First-principles data

- Pd5PtAg6 in Immm, orthorhombic: r2SCAN resistivity times mean free path along worst axis 15.2 ×10⁻¹⁶ Ω m²
- Ba2Ga7Al in P-4m2, tetragonal: r2SCAN resistivity times mean free path along worst axis 55.7 ×10⁻¹⁶ Ω m²
- V2Fe3Pt4 in C2/m, monoclinic: r2SCAN resistivity times mean free path along worst axis 19.6 ×10⁻¹⁶ Ω m², spin polarisation of current 10 %
- La2AuAs in Cmcm, orthorhombic: r²SCAN+rVV10 resistivity times mean free path along worst axis 99.5 ×10⁻¹⁶ Ω m²
- Ti2CoP in P21/m: r2SCAN resistivity times mean free path along worst axis 19.8 ×10⁻¹⁶ Ω m²
- LaY2Ge4 in Immm, orthorhombic: r2SCAN resistivity times mean free path along worst axis 47.3 ×10⁻¹⁶ Ω m²
- Cu3Si in Cmcm, orthorhombic: r2SCAN resistivity times mean free path along worst axis 12.2 ×10⁻¹⁶ Ω m²
- Mg14ZrSn in P-6m2, hexagonal: r2SCAN resistivity times mean free path along worst axis 32.5 ×10⁻¹⁶ Ω m²
- MoPtSi in Pnma, orthorhombic: r2SCAN resistivity times mean free path along worst axis 29.4 ×10⁻¹⁶ Ω m²
- Y3CuGa3Ge2 in P-62m, hexagonal: r2SCAN resistivity times mean free path along worst axis 22.4 ×10⁻¹⁶ Ω m²
- TiNbNi6 in P-6m2: r2SCAN resistivity times mean free path along worst axis 29.5 ×10⁻¹⁶ Ω m²
- ScPt9Ga2 in P4/mmm, tetragonal: r2SCAN resistivity times mean free path along worst axis 16.2 ×10⁻¹⁶ Ω m²
- NiPdGa2 in P2_1, monoclinic: r2SCAN resistivity times mean free path along worst axis 19.5 ×10⁻¹⁶ Ω m²
- Sc2MgRh2 in P4/mbm: r2SCAN resistivity times mean free path along worst axis 20.8 ×10⁻¹⁶ Ω m²
- Sc2RuGa2 in C2/m, monoclinic: r2SCAN resistivity times mean free path along worst axis 73.4 ×10⁻¹⁶ Ω m²
- Y2Al2Sn in Cmmm, orthorhombic: r2SCAN resistivity times mean free path along worst axis 32.7 ×10⁻¹⁶ Ω m²